Computed values

Within r2SCAN+rVV10, the reaction Hf(NMe2)4 → C8H23HfN4* + H* (by C-H scission; Hf(NMe2)4 = tetrakis(dimethylamido)hafnium) at a full inhibitor layer of p-toluidine (bound by toluidine → C7H8N* + ½ H2; 1.9 per nm²) on bare Ru(0001) (1.57 nm² cell) (remark: not checked against measurements; an unconfirmed saddle) is found to have a TS energy relative to separated reactants of 0.56 eV, an Ea from the adsorbed state of 1.44 eV and a TS energy on the inhibited surface relative to that on the uninhibited surface, each at its best site of 4.14 eV.